{"compound": "TlS (thallium monosulfide)", "space_group": "I4/mcm", "method": "GGA-PBE", "hole mass in the heaviest direction [mₑ]": 1.46, "density-of-states mass of the holes [mₑ]": 0.74, "holes' distance to the next band at their edge [eV]": 0.91, "holes' least distance to the next band, among the states near their edge [eV]": 0.85, "contrast between the electrons' and the holes' directions": 3.9, "mean mass of the heavier carrier [mₑ]": 0.69, "measured": "hole mass 0.11 m_e (tetragonal, density-of-states)"}
{"compound": "Mg₃Ag₁₂Hg₃Ga₂", "space_group": "R32", "method": "GGA-PBEsol", "density [g/cm³]": 9.90, "states at Fermi level [per eV per atom]": 0.23}
{"compound": "Sr3BiCuSnTe6", "space_group": "P63", "method": "r²SCAN", "formation energy [eV per atom]": -0.98}
{"compound": "VWRe", "space_group": "P4mm", "method": "r²SCAN", "volume [Å³ per atom]": 14.5}
{"compound": "Ac₄Pd₁₁Au", "space_group": "I4/mmm", "method": "r²SCAN", "formation energy [eV per atom]": -0.75}
{"compound": "Cs2TlAlCl6", "space_group": "Fm-3m", "method": "r²SCAN+rVV10", "density [g/cm³]": 3.89, "cohesive energy [eV/atom]": 3.53}
{"compound": "OsBe₂", "space_group": "P6₃/mmc", "method": "r²SCAN", "formation energy [eV per atom]": -0.28}
{"compound": "GeF₃", "space_group": "P2₁", "method": "r²SCAN", "volume [Å³ per atom]": 14.5}